| Crystal | Space group | Case | Theory | Remark | Result |
|---|---|---|---|---|---|
| rhombohedral Mn₂PI | #166 | on the lattice of Mn2PBr | GGA-PBEsol | - | density of states within about 0.2 eV of the Fermi level 0.905 states/eV per atom; mean Fermi velocity 2.245 10⁵ m/s; spin polarisation near the Fermi level -39.70 %; largest spin moment on one atom 2.268 μB |
| hexagonal Dy₇Co₃B₈ | #191 | - | GGA-PBE | 4f levels left out | theoretical gap between filled and empty bands at the mesh's k-points, which can be wider than the band gap (0 if under 0.1 eV) 0.00 eV |